1. trigonal RuAgCu$_2$ (P3m1, #156): PET-OMat-S (machine-learned potential) second-order elastic constant C$_{44}$ 39.75 GPa, ν$_{VRH}$ 0.347, longitudinal wave speed c$_L$ in a polycrystal 4.747 km/s, transverse acoustic velocity v$_T$ in polycrystalline form 2.298 km/s, Debye temperature from elastic wave velocities 319.7 K
2. monoclinic Pd$_2$AuCu$_2$ (C2/m, #12), (001)-oriented surface, 8.6 Å film: WC work function Φ 4.69 eV
3. CdGeTeO6 (P312): DFT-r2SCAN electron effective mass 0.29 m0
4. tetragonal MgLa$_2$N$_2$ (I4/mmm, #139), (101)-oriented surface, 10.8 Å film: DFT-HSE06 density of states within about 0.2 eV of the Fermi energy 0.385 states/eV per atom
5. orthorhombic perovskite CsPbCl$_3$: DFT-PBEsol ΔE$_f$ -1.57 eV per atom
6. monoclinic Hf$_3$MoS$_4$Te$_2$Se$_2$ (Cm, #8): DFT-r2SCAN volume per atom 24.7 Å^3/atom
7. tetragonal Pb$_2$TiSnO$_6$ (P4/mmm, #123): DFT-r2SCAN electron effective mass 0.30 m0
8. rhombohedral TaRu$_3$ (R$\bar{3}$m, #166), (0001)-oriented surface, 8.8 Å film: DFT-HSE06 density of states within about 0.2 eV of the Fermi energy 0.701 states/eV per atom
9. orthorhombic BaZnO$_2$ (Pna2$_1$, #33), (010)-oriented surface, 11.0 Å film: HSE12 theoretical lowest direct band-gap energy E$_{dir}$ 3.944 eV
10. orthorhombic YWN$_3$ (Ama2, #40), (010)-oriented surface, 21.7 Å film: DFT-HSE06 theoretical band gap 2.43 eV
11. rhombohedral Sc$_4$In$_3$AlN$_8$ (R3m, #160), neutral vacant indium site (site 1 of 3), 48-atom cell: DFT-r2SCAN (remark: doubtful: the moment doesn't fit the electron count, so bands are partly filled on this k-mesh) net spin magnetisation per cell 1.802 Bohr magnetons, maximum atom-resolved spin moment 0.460 Bohr magnetons
12. Mn2Rh3Ge, (010) film, about 13 Å thick (on the ordered crystal's own axes), with Fe for the outermost Mn: DFT-HSE06 net spin moment 1.60 Bohr magnetons per atom